Calculated properties

Q: What does r²SCAN give for O5Sc2Sn (P21/c)?
A: The energy of formation is -3.06 eV/atom.

Task: estimate the r²SCAN result for Sc2Ag (I4/mmm).
Answer: volume 21.6 Å³/atom

Task: estimate the r²SCAN result for GaGeMn2Pd2 (P-3m1).
Answer: energy of formation -0.44 eV/atom

Q: What does r²SCAN+U give for MnO4Ru (I41md)?
A: The calculated band gap is 0.23 eV.

Task: estimate the r²SCAN+rVV10 result for MgSiO2(CO3) (P1).
Answer: calculated least direct gap 5.25 eV

Q: What does HSE06, with r²SCAN's spin-orbit correction give for As4Ga4SZn (R3m)?
A: The calculated band gap in the cell is 1.25 eV.

Q: What does r²SCAN+rVV10 give for Mg2Se4Sr (Immm)?
A: The net moment is 0.00 μB/atom.

Q: What does r²SCAN+rVV10 give for Mg2MoSe3 (P-1)?
A: The volume is 20.9 Å³/atom.

Q: What does r²SCAN give for CaLaMgTaO6 (R3)?
A: The volume is 12.4 Å³/atom.

Task: estimate the HSE06 result for Cu10O29W8 (C2/m).
Answer: energy of formation -1.59 eV/atom

Q: What does r²SCAN+U give for GeMnO6Ti2 (R3)?
A: The largest atomic moment is 4.20 μB, the magnetisation is 0.00 T and the lead of parallel spins over the best other order is -1 meV per magnetic atom.

Q: What does r²SCAN with spin-orbit coupling, self-consistent give for Y2Fe3Ir (R-3m)?
A: The self-consistent anisotropy constant K in r2SCAN is -1.04 MJ/m³ and the self-consistent anisotropy energy per magnetic atom in r2SCAN is -0.222 meV.

Q: What does r²SCAN give for C9CrMo6Re2 (P-62m)?
A: The energy of formation is -0.10 eV/atom.

Task: estimate the HSE06 result for MnO5V4 (C2/m).
Answer: largest atomic moment 4.17 μB, magnetisation 0.00 T and lead of parallel spins over the best other order -291 meV per magnetic atom

Task: estimate the r²SCAN result for WFe (Cmmm).
Answer: energy of formation 0.20 eV/atom

Q: What does r²SCAN give for GaMn (P21)?
A: The largest atomic moment is 3.53 μB, the magnetisation is 0.00 T, the size of the spin polarisation at Fermi level is 0.00 % and the lead of parallel spins over the best other order is -42 meV per magnetic atom.
As measured, GaMn (L1_0, P4/mmm) has a saturation magnetisation of 0.78 T.